DFT results

compound  symmetry  system  theory  remark  formation enthalpy [eV per atom]  measured
ordered Ti₀.₅Zr₀.₅O₂  R-3m  -  DFT-r2SCAN  doubtful: it includes the strain energy of another functional's geometry  -3.38  ZrTiO4 (Pbcn): formation enthalpy = -2024.1 kJ/mol (298 K)
Na₂Li₂MnO₄ (sodium lithium manganese oxide)  Cmcm  -  PBE+U  -  -1.80  -
lithium bismuthate (LiBiO₃)  R-3  -  DFT-r2SCAN  doubtful: it includes the strain energy of another functional's geometry  -1.32  -
SnSi4Ge5  I-4m2  -  SCAN  -  0.07  -
CaBGeC  P4/nmm  -  DFT-PBEsol  -  0.24  -
Na₇AgB₄O₁₀  P1  -  PBE+D3(BJ)  doubtful: it includes the strain energy of another functional's geometry  -1.98  -
Co₃N₄ (cobalt nitride)  Fd-3m  -  DFT-PBEsol  doubtful: it includes the strain energy of another functional's geometry  0.17  -
Ca₃Sn₂O₇ (calcium tin oxide)  Cmcm  -  DFT-r2SCAN  -  -2.61  -
indium orthovanadate (InVO₄)  Cmmm  -  DFT-r2SCAN  doubtful: it includes the strain energy of another functional's geometry  -2.10  -
CaCu5-type SrCu₅  -  -  DFT-r2SCAN  doubtful: it includes the strain energy of another functional's geometry  -0.05  -
Y₂In₃AlN₆ (yttrium indium aluminum nitride)  Cm  -  WC  doubtful: it includes the strain energy of another functional's geometry  -0.86  -
Sr2PbSnO6  Fm-3m  -  DFT-PBEsol  doubtful: it includes the strain energy of another functional's geometry  -1.97  -
ordered Si₀.₅Sn₀.₅  Pm-3m  -  revTPSS  doubtful: it includes the strain energy of another functional's geometry  0.30  -
Sr₃In intermetallic  Fm-3m  -  DFT-r2SCAN  doubtful: it includes the strain energy of another functional's geometry  -0.19  -
NbMoS₄ (niobium molybdenum sulfide)  P-6m2  -  rev-vdW-DF2  -  -1.18  -
Ba2PSbSe6  Fm-3m  -  DFT (LDA)  -  -0.79  -
SrCaRu₂O₆ (strontium calcium ruthenium oxide)  I-42m  -  DFT (LDA)  doubtful: it includes the strain energy of another functional's geometry  -2.32  -
GeSc₂S₄  I-4m2  -  DFT-PBEsol  -  -1.43  -
YLuO3  I4/mcm  -  DFT-PBEsol  -  -3.41  -
ordered Ge₀.₈₇₅Sn₀.₁₂₅  P3m1  -  DFT-PBE  doubtful: it includes the strain energy of another functional's geometry  0.06  -
Sc4Ti3O12  R-3  -  DFT-PBEsol  doubtful: it includes the strain energy of another functional's geometry  -3.35  -
NiFe7B4  Cmm2  -  vdW-DF-cx  doubtful: it includes the strain energy of another functional's geometry  -0.37  -
NiCu2  Immm  -  DFT-PBE  doubtful: it includes the strain energy of another functional's geometry  0.04  -
ordered W₀.₅Mo₀.₅N  P-6m2  ordering with P-6m2 symmetry, 62% of pairs unlike  PET-OMAD-S (machine-learned potential)  -  -0.43  -